Computed values

According to DFT (PBEsol), rhombohedral LiOsAs2O6 in #146 has an atomic volume of 13.1 Å3/atom.
According to PET-OMat-S (machine-learned potential), monoclinic Ag2CdSnSTe3 in #9 has an atomic volume of 32.2 Å3/atom.
At the DFT (r2SCAN) level, monoclinic InAl7As7Bi in #8 shows an atomic volume of 24.5 Å3/atom.
At the DFT (r2SCAN) level, trigonal CsPdO6Br in #149 ((11-20)-plane biaxial strain: +1.5%) shows an atomic volume of 16.9 Å3/atom.
According to HSE06+D3, trigonal ZrSnPtSe6 in #156 ((0001)-plane biaxial strain: +2%) has an atomic volume of 24.9 Å3/atom.
At the DFT (PBEsol) level, orthorhombic Ba3Si2Ge2 in #71 shows an atomic volume of 28.2 Å3/atom.
At the hybrid DFT (HSE06) level, monoclinic SrAg2Te2 in #15 shows an atomic volume of 31.7 Å3/atom.
At the SevenNet-0 (machine-learned potential) level, Cu6Sn in R-3m (+2.25% biaxial strain in the (10-10) plane) shows an atomic volume of 13.5 Å3/atom.
According to MS1, tetragonal Hf4MoIr3 in #139 has an atomic volume of 17.1 Å3/atom.
At the PET-OMat-S (machine-learned potential) level, rhombohedral Ge4Si3C in #160 ((11-20)-plane biaxial strain: +3%) shows an atomic volume of 20.4 Å3/atom.
According to vdW-DF-cx, monoclinic NbOBrI2 in #12 has an atomic volume of 27.8 Å3/atom.
At the DFT (r2SCAN) level, rhombohedral Ta2W3Ti2 in #166 shows an atomic volume of 16.5 Å3/atom.